DFT results

Calculations on Ag3In3TeSe5 (space group Cm) with DFT-PBEsol yield a longitudinal speed of sound in a polycrystal of 3.676 km/s, a transverse speed of sound in a polycrystal of 1.776 km/s and an elastic Debye temperature of 210.7 K.

Calculations on PbCd2ZnSe4 (space group Pm) (-1.2% biaxial strain in the (001) plane) with DFT-PBEsol yield a volume of 27.2 Å³ per atom.

Calculations on MoRuHg (space group I4mm) (on the lattice of MoRuAu) with hybrid DFT (HSE06) (remark: without LO-TO splitting) yield a top optical phonon of 254 cm⁻¹.

With DFT-PBEsol, we obtain for LaTeCl (space group Pnma) a volume of 27.3 Å³ per atom.